Computed values

formula & space group & method & universal elastic anisotropy index \\
\hline
Ca9In4 & I4/m & DFT (r2SCAN) & 2.8 \\
V2Ni3Pd & Pmm2 & DFT (r2SCAN) & 2.8 \\
AgMn2S4 & Fd-3m & DFT (r2SCAN) & 2.2 \\
TiNiRuGa & F-43m & DFT (r2SCAN) & 1.1 \\
La4ScAg5 & P4/mmm & DFT (r2SCAN) & 0.81 \\
CrRuO4 & Cmmm & r2SCAN+U & 5.6 \\
BaAg2BS4 & I-42m & DFT (r2SCAN) & 0.27 \\
Pt5Au & P4/mmm & DFT (r2SCAN) & 0.60 \\
LaCoSi & P21/c & DFT (r2SCAN) & 2.8 \\
Sc7Au3N2 & Cmmm & DFT (r2SCAN) & 0.28 \\
Sr4CoIr3O12 & P-1 & r2SCAN+U & 0.17 \\
MnTeSe & P3m1 & r2SCAN+rVV10 & 2.5 \\